Computed values

Within r²SCAN+rVV10, tetragonal Fe-Zn compound Fe₂Zn(110) surface (I4/mmm) is found to have a surface energy of 2.23 J/m2.

trigonal magnesium zinc antimonide MgZn₂Sb₂ (P3̄m1) was studied in optB86b-vdW, where its formation energy per atom equals -0.12 eV per atom.

Within HSE06, orthorhombic potassium copper zirconium telluride KCuZrTe₃ (Cmcm) (remark: without spin-orbit coupling) is found to have a calculated bandgap of 0.22 eV.

ScNiGe (Pnma) was studied in r2SCAN, where its ω_p,mid/ω_p,max (principal values) equals 0.71, its solar absorptance α_s (flat surface) equals 50 %, its visible light transmittance of a film 10 nm thick equals 30 %, its localised surface plasmon Q factor (−ε_1/ε_2) for 633 nm light equals 0.00, its optical reflectivity at a wavelength of 633 nm equals 48 % and its polarised reflectance contrast ΔR at 633 nm equals 5 points.

Within r²SCAN+rVV10, monoclinic ordered RuSe₀.₅S₁.₅ (P2₁) is found to have a G of 124 GPa and an E of 302 GPa.

Within r2SCAN, Sc5Sb4S (I4/mmm) is found to have a width of the photon-energy interval showing hyperbolic behaviour of 0.00 eV, a chroma in the L*a*b* color space of 1, a color coordinate L* of 71, an a* of 0.00, a CIELAB yellow-blue coordinate b* of 1 and a smallest principal value of ħω_p of 1.97 eV.

Within spin-polarised G0W0 from r²SCAN, monoclinic NiTeO₄ (P2₁/c) (start: r²SCAN) is found to have a r²SCAN-based G₀W₀ offset of the lowest unoccupied d level above the conduction band edge of 1.65 eV.

cubic Ca-Pt-Cd compound Ca₃Pt₄Cd₈ (Fm3̄m) was studied in r2SCAN, where its highest Γ-point phonon frequency without LO–TO splitting equals 206 cm-1, its lowest optic-mode frequency ω_opt,min equals 33 cm-1 and its frequency ω for in-phase motion of calcium and its periodic copies equals 165.5 cm-1.